Calculated properties

KClF2 (P63/mmc)
functional: evGW0@PBEsol
theoretical band gap: 8.36 eV

AlB2-type ScB<sub>2</sub> (#191)
functional: SCAN
density of states within about 0.4 eV of the Fermi level: 0.275 states/eV per atom

Ir<sub>2</sub>CuZn (#99)
functional: HSE06 hybrid DFT
remark: without LO-TO splitting
highest zone-center phonon: 222 cm-1

Ta3Co3Rh2 (Amm2)
functional: r2SCAN meta-GGA
volume: 13.8 Å³/atom

NbCo3Al2 (P4/mmm)
functional: GGA-PBEsol
density of states within about 0.4 eV of the Fermi level: 0.600 states/eV per atom

ZnCd<sub>2</sub>STe<sub>2</sub> (#21)
functional: PET-OMat-S (machine-learned potential)
remark: without LO-TO splitting
highest zone-center phonon: 232 cm-1

MgSrCu2 (P63/mmc)
functional: GGA-PBEsol
volume: 22.3 Å³/atom

Pd4AgAl5 (P4/mmm)
functional: PET-OMat-S (machine-learned potential)
shear modulus (Hill average): 41.65 GPa
Young's modulus (Hill average): 113.1 GPa
elastic constant C11: 160.9 GPa
elastic constant C12: 121.2 GPa
elastic constant C13: 118.3 GPa
elastic constant C33: 153.3 GPa

Cu (Fm-3m), +2% uniaxial strain along [001]
functional: r²SCAN+D3(BJ)-ATM
resistivity times mean free path, ρλ (in the basal plane): 6.555 10⁻¹⁶ Ω m²
resistivity times mean free path, ρλ (along c): 6.483 10⁻¹⁶ Ω m²
energy relative to the unstrained cell: 1.004 meV/atom
uniaxial stress, positive in tension: 1.614 GPa

Mo<sub>2</sub>RhAl<sub>9</sub> (#149)
functional: r2SCAN meta-GGA
density: 4.992 g/cm³
mean distance to the nearest neighbour: 2.696 Å
lattice constant a: 4.848 Å
lattice constant c: 8.785 Å
mean distance from the Rh site to its 12 nearest neighbours: 2.732 Å

In<sub>3</sub>AlN<sub>2</sub>P<sub>2</sub> (#8)
functional: GGA-PBEsol
lattice constant a: 13.82 Å
lattice constant b: 3.786 Å
lattice constant c: 6.454 Å
density: 5.114 g/cm³
mean distance to the nearest neighbour: 2.151 Å
β of the conventional cell: 117.5 °

Cu<sub>2</sub>InAlS<sub>3</sub>Se (#1)
functional: DFT-LDA
theoretical smallest direct gap: 0.700 eV